With optB88-vdW//rev-vdW-DF2, we obtain for atomic O adsorbed on Mo(110) precovered with 8.9 Cl per nm² (1.12 nm² cell) (remark: the same calculation in rev-vdW-DF2 missed its lab check on clean surfaces; the layer rearranges into a higher form than its reference, and a lower one may exist) a formation energy relative to H2O(g) and H2(g) of -1.00 eV and a ΔΔE_ads vs. clean surface (positive = weaker binding) of 0.91 eV.
Calculations on CHCHC(ads) on O-precovered Ir(111) with an O areal density of 3.9 × 10^14 cm⁻² (supercell area of 1.03 nm²) with r2SCAN+rVV10//rev-vdW-DF2 (remark: the same calculation in rev-vdW-DF2 missed its lab check on clean surfaces) yield a formation energy relative to CH4(g) and H2(g) of 3.53 eV and a ΔΔE_ads vs. clean surface (positive = weaker binding) of 0.43 eV.
Calculations on F on O's site in amorphous InGaZnO4 of low density (5.24 g/cm³) (at an O site originally bonded to Zn at 2.00 Å, In at 2.04 Å, In at 2.05 Å, Fermi level at the conduction band minimum, against ½F2 and ½O2) with HSE06 (relaxed in HSE06) (remark: a learned potential made the glass; not checked against measurements; one site in one model) yield a charged-state formation energy (q = +1) of -1.02 eV and a charged-state formation energy (q = -1) of -0.11 eV.
With r2SCAN+rVV10//rev-vdW-DF2, we obtain for RhO/Rh(111) (remark: the same calculation in rev-vdW-DF2 missed its lab check; the slab's lower magnetic state isn't used) a formation energy relative to Rh(s), H2O(g) and H2(g) of 2.07 eV.
Calculations on CH3NC(C)O/Ru(10-11) with RPBE//rev-vdW-DF2 (remark: the same calculation in rev-vdW-DF2 missed its lab check) yield a formation energy (gas-phase reference states: CH4, H2O, NH3, H2) of 4.32 eV.
Calculations on the molecular N2 interstitial defect in amorphous InZnO (In/Zn = 1/5) (at a site beside a void where it rests at charge 0 as an N2 molecule, with N bonded to Zn at 2.33 Å, Zn at 2.47 Å, and N bonded to Zn at 2.40 Å, Zn at 2.45 Å, Fermi level at the conduction band minimum, against N2 gas) with HISS (remark: a learned potential made the glass; not checked against measurements; without dispersion; one site in one model) yield a charged-state formation energy (q = 0) of 2.51 eV.
With optB88-vdW//rev-vdW-DF2, we obtain for Ru(dmbd)(CO) adsorbed on Ru/Si-terminated CsCl-type RuSi(110) (dmbd: 2,3-dimethylbutadiene) (remark: the same calculation in rev-vdW-DF2 missed its lab check) an energy of formation from Ru(s), CH4(g), H2O(g) and H2(g) of 5.73 eV.
Calculations on near-interface oxygen vacancy in a-ZrO2/a-SiO2 (2.7 Å into the a-ZrO2 layer from interface 1, bonded to 3 Zr, E_F at E_V(a-ZrO2), reference: O2 molecules) with hybrid DFT (HSE06) (remark: one site in one model; includes a wider rearrangement of the stack; not converged with the cell's size; a lower structure may be missing; not checked against measurements) yield a ΔH_f (q = +2) of -3.53 eV.
Calculations on SiH3SiH adsorbed on Si-terminated ZrSi2(021) (axes c < a < b) with r2SCAN+rVV10//rev-vdW-DF2 (remark: the same calculation in rev-vdW-DF2 missed its lab check; a bond is so stretched that an adsorbate may be little more than its pieces) yield a formation energy relative to SiH4(g) and H2(g) of -1.24 eV.
Calculations on near-interface V_O for SiO2 on the polar c-plane faces of 4H-SiC (0.9 Å into the amorphous SiO2 from interface 1, the Si face, (0001), of 4H-SiC against SiO2, at a site bonded to 2 Si, Fermi level at the VBM of 4H-SiC, against O2 molecules) with HISS (remark: one site in one model; not checked against measurements) yield a ΔH_f (q = +2) of 4.63 eV, a ΔH_f (q = +1) of 5.92 eV and a ΔH_f (q = 0) of 5.97 eV.
With optB88-vdW//rev-vdW-DF2, we obtain for Ir(CH2CHCH2)(CO)2 adsorbate on IrSi(011) with Si termination, indexed with axes b < a < c (remark: the same calculation in rev-vdW-DF2 missed its lab check) an energy of formation from Ir(s), CH4(g), H2O(g) and H2(g) of 4.73 eV.